Calculations on LaY₂Al₃O₉ (space group P3̄m1) with SevenNet-0 (machine-learned potential) (remark: doubtful: the cell and its end members may not have kept one structure) yield an energy of mixing from LaAlO3 and YAlO3 in the Pm-3m structure of 1.558 meV/atom.
Calculations on LaYAl₂O₆ (space group P4/mmm) with TPSS (remark: doubtful: it includes the strain energy of another functional's geometry) yield an energy of mixing from LaAlO3 and YAlO3 in the Pm-3m structure of 4.069 meV/atom.
With PBE, we obtain for LaY3Al4O12 (space group Im-3m) (remark: doubtful: the cell and its end members may not have kept one structure) an energy of mixing from LaAlO3 and YAlO3 in the Pm-3m structure of 2.974 meV/atom.